| compound | space group | method | remark | result |
|---|---|---|---|---|
| PtRh3Te8 | C2/m | r2SCAN+rVV10 | - | interband imaginary permittivity ε″ at 3 eV 12; interband imaginary permittivity ε″ at 5 eV 5.5 |
| Rb2Cd2PdBr8 | C2/m, monoclinic | HSE06 | - | computed E_gap 2.86 eV |
| MoNi9In2 | P4/mmm, tetragonal | r²SCAN | - | unscreened Drude plasma frequency ħω_p 2.19 eV; minimum principal-axis bare plasma energy ħω_p,min 1.53 eV; ħω of the lowest plasmon 14.18 eV; plasmonic figure of merit −ε′/ε″ at 633 nm 0.25; absorptance averaged over the solar spectrum in the opaque limit 33 %; visible light transmittance of a 10 nm film 16 % |
| C4H8ErNO8 | P2_1, monoclinic | r2SCAN+rVV10 shifted to the HSE06 gap | - | index of refraction along b at a wavelength of 589 nm 1.61; n(589 nm) at 27° from c 1.62; refractive index for 589 nm light polarised at an angle of 30° to the a-axis 1.66 |
| Fe2RhCu | P4/mmm | r²SCAN | - | Fe-site Vzz -3.58 ×10²¹ V/m²; EFG asymmetry parameter η at the Fe site 0.37; Rh-site Vzz -1.59 ×10²¹ V/m²; EFG asymmetry parameter η at the Rh site 0.00; Cu-site Vzz 1.73 ×10²¹ V/m²; EFG asymmetry parameter η at the Cu site 0.00 |
| C14H14F2N2NiO10S2 | P-1, triclinic | r2SCAN+rVV10 | - | saturation magnetic polarisation Js 0.054 T |
| AgCu2PdF8 | C2/m | r2SCAN+U | - | D(EF) 0.24 per eV per atom |
| Sr3LaPt2 | C2/m | r²SCAN | metallic, and in good metals electrons carry most of the heat | B/G 2.11; speed of longitudinal sound waves 2.72 km s⁻¹; vt 1.46 km s⁻¹; average sound velocity 1.63 km s⁻¹; ΘD 147 K; κL,min 0.29 W/(m K) |
| FeGaF5 | C2/m, monoclinic | r2SCAN+U | - | bulk elastic modulus 52 GPa |
| TiNiRhGa | F-43m | r²SCAN | - | real part of the dielectric constant at a wavelength of 633 nm 7.7; imaginary part of the dielectric function at 633 nm 21 |
| ZrTiCSe | P6_3mc, hexagonal | r²SCAN | - | Bader volume averaged over Zr sites 12.8 Å3; Bader volume averaged over Ti sites 9.3 Å3; Bader volume averaged over C sites 14.8 Å3; Bader volume averaged over Se sites 22.9 Å3 |
| Zr2RhGa2 | P4/mbm, tetragonal | r²SCAN | - | unscreened Drude plasma frequency ħω_p 3.04 eV; minimum principal-axis bare plasma energy ħω_p,min 2.68 eV; ħω of the lowest plasmon 15.54 eV; absorptance averaged over the solar spectrum in the opaque limit 47 %; visible light transmittance of a 10 nm film 19 %; energy width ΔE of the hyperbolic window 0.00 eV |